Computed values

formula	symmetry	method	remark	maximum zone-center phonon frequency (no LO-TO splitting) [cm^-1]
InGaAlSb3	P3m1, No. 156	PBEsol	without LO-TO splitting	312